Calculated properties

Formula & Case & Method & Remark & EA [eV] \\
\hline
MoO₃ & two-dimensional crystal & DFT-PBE & - & 6.58 \\
Sn3Se5S & sheet & DFT-PBE & doubtful & 5.21 \\
MoSTe & sheet & DFT-PBE & doubtful & 4.84 \\
PtTe₂ & two-dimensional crystal, +2.25% uniaxial strain along the shortest lattice vector, other dimensions fixed & DFT-PBEsol & - & 4.10 \\
Bi₃SbTe₆ & two-dimensional crystal, biaxial strain ε∥ = +3% & DFT-HSE06 & - & 4.70 \\
Sb₆STe₈ & two-dimensional crystal, biaxial strain ε∥ = +2.4% & HSE03 & - & 4.61 \\
Ti2S3Se & sheet, on the lattice of Hf2S3Se & DFT-r2SCAN & - & 5.57 \\
SbI₃ & two-dimensional crystal & DFT-PBEsol & - & 3.92 \\
LiNbCl₆ & two-dimensional crystal & HSE06@PBE & - & 4.57 \\
MoWTe4 & sheet & DFT (LDA) & - & 3.82 \\
HfTiS₂Se₂ & two-dimensional crystal, biaxial strain ε∥ = +1.6% & optB86b-vdW & - & 5.60 \\
CuTe₂Cl & two-dimensional crystal & DFT-PBEsol & - & 4.16 \\
HfSSe & two-dimensional crystal & DFT (LDA) & - & 5.32 \\
GeSe & two-dimensional crystal & DFT-PBE & - & 3.39 \\
W₃S₄Se₂ & two-dimensional crystal & DFT-PBEsol & doubtful & 3.40 \\
In₆Se₅S & two-dimensional crystal, biaxial strain ε∥ = +2% & PBE0@PBE & doubtful & 4.14 \\
WSSe & two-dimensional crystal & LAK & doubtful & 4.26 \\
Bi2S3 & sheet, -2% biaxial strain in its plane & DFT (LDA) & - & 5.24 \\
CaH₄HgO₄ & two-dimensional crystal & optB88-vdW & - & 2.54 \\
BiSbTe₃ & two-dimensional crystal, uniaxial strain εyy = +1.5%, y in-plane and ⊥ shortest lattice vector & DFT-PBEsol & - & 4.48 \\
MoW3Se6Te2 & sheet & DFT-PBEsol & doubtful & 3.46 \\
ZrPtS₂Se₂ & two-dimensional crystal & DFT-PBEsol & doubtful & 4.77 \\
Mg₂Cd₂I₅Cl₃ & two-dimensional crystal & DFT-PBEsol & - & 3.98 \\
Sn₂CO₂ & two-dimensional crystal & DFT-r2SCAN & - & 5.97 \\